DFT results

crystal  symmetry  functional  result
AlSiCN  P3m1, #156  LDA  TD-DFT optical penetration depth δ$_{p}$ at λ = 30.4 nm 40.6 nm; TD-DFT optical penetration depth δ$_{p}$ at λ = 58.4 nm 11.9 nm; TD-DFT reflectivity R at λ = 30.4 nm 0.69 %; TD-DFT reflectivity R at λ = 58.4 nm 27.4 %
CeHg$_{3}$Se$_{2}$F$_{6}$  P321, #150  HSE  calculated E$_{g}$ 1.70 eV
ZnGa$_{4}$As$_{4}$Te  Imm2, #44  r²SCAN  density 5.38 g/cm3; energy relative to the most stable decomposition products 29 meV atom⁻¹; cohesive energy (E$_{coh}$) 3.11 eV atom⁻¹
InTe  C2/m, #12  an optimally tuned hybrid (PBE-based, with a spin-orbit correction)  min. direct gap minus E$_{g}$ (optimally tuned hybrid DFT) 0.37 eV